Computed values

Within PET-OMat-S (machine-learned potential), hexagonal V2CIn (space group P6_3/mmc, hexagonal) is found to have a volume of 13 Å³/atom.

Within r2SCAN, rhombohedral CdAl4P4Se (space group R3m, rhombohedral) is found to have an electron effective mass of 0.35 m_e.

Within r2SCAN, trigonal RbSnInBr6 (space group P312, trigonal) is found to have a formation energy of -1.3 eV/atom.

Within BEEF-vdW, SrPt2Ag3 (space group P6/mmm) is found to have an elastic constant C33 of 156.3 GPa, an elastic constant C44 of 34.69 GPa, a Poisson's ratio (Hill average) of 0.319, a longitudinal speed of sound in a polycrystal of 3.467 km/s, a transverse speed of sound in a polycrystal of 1.787 km/s and an elastic Debye temperature of 214.6 K.